Ta on the Sc site at the Σ3 (112)[1-10] symmetric tilt GB in L1_2 Al₃Sc, 0.61 solute atoms per nm² / PBEsol (remark: not checked against measurements) / segregation energy from the same sort of site in bulk Al3Sc (negative if bound) (most stable site): -0.66 eV